First-principles data

At the r2SCAN+SOC level, a (001)-oriented surface of rock salt ZrN (Fm-3m) (film 13.7 angstroms in thickness) shows a density of states within about 0.2 eV of the Fermi level of 0.297 states/eV per atom.
According to PBE+D3(BJ), a two-dimensional structure of SnGeSb4Te8 (Cm) (2 monolayers) has a cleavage energy of 0.52 J/m2.
According to r2SCAN, Si substituting for As in Ag3AsS3 (R3c) (25% Si) has a lattice constant a of 10.74 Å, a lattice constant c of 9.115 Å, a mean distance from the doped site to its 3 nearest neighbours of 2.150 Å and a change in volume per atom of 0.066 %.
According to LDA (VWN), TiMo intermetallic (Cmmm) has a density of states within about 0.2 eV of the Fermi level of 1.209 states/eV per atom and a mean Fermi velocity of 4.436 10⁵ m/s.
According to PW91, BaPb intermetallic (Cmcm) has a density of states within about 0.2 eV of the Fermi level of 0.430 states/eV per atom.
According to PET-OMAD-S (machine-learned potential), Y2ScInN4 (yttrium scandium indium nitride) (R-3m) has a lowest optical phonon at the zone centre (negative if imaginary) of 94.71 cm⁻¹.
At the PBE level, Y2InGaAl2N6 (P1) shows a mean electronic relative permittivity of 6.044 and a long-wavelength refractive index (mean over directions) of 2.458.
According to PBE, a sulfur atom occupying a phosphorus lattice site in a sheet of Zn2PI (1/9 substitution) has a net spin moment of the cell of 1 μB and a largest spin moment on one atom of 0.263 μB.
According to PBE, the (110) surface of zinc-blende AlAs (F-43m) (14.1 Å film) has an ionization energy of 5.19 eV. In the lab, AlAs (F-43m) shows an ionisation energy of 6 eV.
At the r2SCAN level, a (100)-oriented surface of RuPdGeSi (P21) (film 4.8 angstroms in thickness) (remark: doubtful: the cells may differ in a second way, such as a distortion that only some of them made, so their differences needn't come from the stated change) shows a surface energy of 1.25 J/m2.
At the PBE level, MnFe6 intermetallic (C2/m) (remark: doubtful) shows a volume of 10.9 Å³/atom.
At the PBE level, a neutral gallium vacancy in spinel CdGa2O4 (Fd-3m) (28 atoms per supercell) shows a net spin moment of the cell of 3 μB and a largest spin moment on one atom of 0.447 μB.